At the r2SCAN level, the (101) surface of HfAl2Ge in I4/mmm shows a vacuum work function of 4.26 eV.
At the PBEsol level, a (101̄7)-oriented Ti₂BS surface in R3̄m shows a vacuum work function of 4.34 eV.
According to r2SCAN, the (10-10) surface of ScZrTc4 in P63mc has a vacuum work function of 3.74 eV.
At the r2SCAN level, a (101̄7)-oriented trigonal Ti₂C surface in R3̄m shows a vacuum work function of 3.60 eV.
At the r²SCAN+rVV10 level, the (011) surface of Na2Cu3Se3 in Cmcm shows a vacuum work function of 4.27 eV.
At the r2SCAN level, a (103)-oriented YAlO surface in P4/nmm shows a vacuum work function of 3.45 eV.
At the r2SCAN level, the (01-18) surface of Hf3TiN4 in R-3m shows a vacuum work function of 2.23 eV.
At the r2SCAN level, a (202̄1)-oriented TbGa₃ surface in P6₃/mmc shows a vacuum work function of 4.06 eV.
At the r2SCAN level, a (110)-oriented LiErHg₂ surface in Fm3̄m shows a vacuum work function of 3.56 eV.
At the r2SCAN level, a (101̄0)-oriented Sc₃Os₃BeGe₂ surface in P6̄2m shows a vacuum work function of 3.87 eV.